At the DFT-r2SCAN level, Nb<sub>2</sub>MoTaTi<sub>2</sub>C<sub>6</sub> [No. 5] (-1% (001) biaxial strain) (remark: without LO-TO splitting) shows a highest zone-center phonon frequency of 725 cm⁻¹.
According to DFT-PBEsol, W2Mo4Co3Ru [Amm2] (remark: doubtful: the cell and its end members may not have kept one structure) has an energy of mixing from WMo2Co2 and WMo2Ru2 in the I4mm structure of -1.885 meV/atom.
At the DFT-r2SCAN level, chalcopyrite copper gallium selenide (+1% (100) biaxial strain, out-of-plane dimension fixed) shows a lowest optical phonon at the zone centre (negative if imaginary) of 66.64 cm⁻¹.
At the DFT (LDA) level, Hf3C2N [P-3m1] shows a volume of 11.7 Å³ per atom.
According to DFT-PBEsol, Al<sub>2</sub>S<sub>2</sub>Se [No. 44] has a mean electron effective mass of 0.38 electron masses.
According to DFT-PBEsol, AlNbTi [No. 194] has a formation energy of -0.34 eV per atom.
According to rev-vdW-DF2, SiSbH [R3m] (remark: without LO-TO splitting) has a highest zone-center phonon frequency of 2071 cm⁻¹.
According to DFT-HSE06, zinc(II) oxide [No. 136] has a calculated band gap of 2.53 eV. In the lab, ZnO (wurtzite, P63mc) shows a band gap of 3.37 eV.